First-principles data

crystal & system & method & remark & result \\
\hline
reaction Al(C2H5)(MeCp)* → Al(C2H5)* + (MeCp)* on Al-terminated D023-ZrAl3(110) & - & r²SCAN+rVV10//rev-vdW-DF2 & this method puts whole depositions too far uphill & reaction energy for separately adsorbed reactants and products -0.32 eV \\
dissociation of adsorbed CH3OH into adsorbed CH3O and H on N(CH3)2-precovered Mo(321) (3.6 N(CH3)2 per nm²) & lateral cell area: 1.11 nm² & r²SCAN+rVV10//rev-vdW-DF2 & not checked against measurements & reaction energy for separately adsorbed reactants and products -2.06 eV \\
amorphous Nb2O5 & reaction Nb-O + HBr → Nb-Br + H-O of one molecule with one Nb-O bond, at one 1.94 Å bond picked as typical, with the attacked Nb bonded to 7 O, and the leaving O to 2 Nb at an angle of 166° to the bond & r²SCAN+rVV10 & this method missed its lab check on reaction energies; a learned potential made the glass; other bonds change too; the search is unsure in glasses with a metal; the attacked bond doesn't fully break & E(product) − E(empty glass) − E(free molecule) 0.12 eV \\
dissociation of adsorbed CH3CH2CH2C into adsorbed CH3CH2CHC and H on Ni/Si-terminated NiSi(010) (b < a < c setting) & - & rev-vdW-DF2 & not checked against measurements & reaction energy for separately adsorbed reactants and products -0.20 eV \\
*CH2CF2 → *CHCF2 + *H over Ir(100) & - & optB88-vdW//rev-vdW-DF2 & not checked against measurements & reaction energy for separately adsorbed reactants and products -0.12 eV \\
hydroxylated bixbyite In2O3(111) facet with bridging OH groups at a density of 3.4 per square nanometre & reaction O-H* + SiH2Cl2 → O-SiH2Cl* + HCl (first ligand exchange), lateral cell size 1.78 nm² & RPBE//r²SCAN+rVV10 & not checked against measurements & energy of the separated products relative to the separated reactants for the best site identified -0.09 eV \\
Ta(110) with 0.8 Cl per nm² on its terrace & etch step *TaCl + *Cl → TaCl2(g) (the Ta is an adatom, and takes Cl from the terrace), 1.23 nm² cell & RPBE//r²SCAN+rVV10 & not checked against measurements; its electronic state is in doubt; the product is barely a minimum & reaction energy to the adsorbed products, before desorption 0.18 eV \\
amorphous SiO2 structure of typical density obtained via bond-switching moves & reaction Si-O + HCl → Si-Cl + H-O of one molecule with one Si-O bond, lowest-lying among such bonds considered & r²SCAN on r²SCAN+rVV10 geometries & the same calculation in r2SCAN+rVV10 missed its lab check on reaction energies; the glass is a bond-switching model & E(product) − E(empty glass) − E(free molecule) 0.04 eV \\
CO2* → CO* + O* step on the (001) face of Al/Cu-terminated η2-CuAl, indexed with b < c < a & - & r²SCAN+rVV10//rev-vdW-DF2 & not checked against measurements & reaction energy for separately adsorbed reactants and products 0.44 eV \\
bare GaN(10-10) & reaction TiCl4 → TiCl3* + Cl* (dissociative adsorption), lateral cell size 0.99 nm² & rev-vdW-DF2//r²SCAN+rVV10 & not checked against measurements; other bonds change too & reaction energy ΔE_r with respect to the isolated reactants -3.07 eV \\
amorphous Si3N4 slab bearing 4.3 NH2 and 4.3 NH per square nanometer of surface & etch step (*N)2(*NH)SiF + HF(g) → (*N)(*NH)SiF2 + *NH (HF breaking the Si-N back bond (to *N), with a neighbouring group of the surface as the proton's relay), Si center, neighbors before reaction F (1.61 Å), N (1.70 Å), N (1.78 Å) and N (1.82 Å), scission of the 1.82 Å bond, 1.16 nm² cell & RPBE//r²SCAN+rVV10 & not checked against measurements; its edge-sharing tetrahedra may be unusually reactive; one patch of a glass that a learned potential made; one site of one small amorphous model; the surface is metastable, as it has a lower form & ΔE_rxn from isolated reactants to product -1.68 eV \\
dissociation of adsorbed Al(CH3CH(CH2)CH3)(cyclopentadienyl) into adsorbed Al(cyclopentadienyl) and adsorbed CH3CH(CH2)CH3 on the Al-terminated (10-11) surface of Ni2Al3 & - & optB88-vdW//rev-vdW-DF2 & this method puts whole depositions too far uphill & reaction energy for separately adsorbed reactants and products -0.37 eV \\